Simulation summary

With PET-MAD-S 1.6 (machine-learned potential), we obtain for HfTiO4 [I4_1/a] (remark: doubtful: the cell and its end members may not have kept one structure) a ΔH_mix relative to HfO2 (P42/nmc) and TiO2 (P42/nmc) of -72.44 meV/atom.
Calculations on Hf3TiO8 [I-42m] with DFT-PBEsol yield a ΔH_mix relative to HfO2 (P42/nmc) and TiO2 (P42/nmc) of -25.27 meV/atom.